formula  system  theory  Te self-force constant along the softest principal axis [eV/Å²]  on-site force constant of Te along the intermediate principal axis [eV/Å²]  on-site IFC of Te (stiffest axis) [eV/Å²]
cubic diamond (C)  Te on a lattice site, q = +1, 1 unpaired spin  r²SCAN  44.8  57.8  58.7